crystal, symmetry, system, functional, remark, result
MgAuZn2Se4, I-42m, -1.2% biaxial strain in the (001) plane, DFT (r2SCAN), without LO-TO splitting, highest optical phonon frequency at Γ 296 1/cm
tetragonal Ag1 Pt1 Ti1, "I4mm, #107", -, HISS, -, wavenumber of the lowest-lying optical phonon at the Brillouin zone centre (negative if imaginary) 132.9 1/cm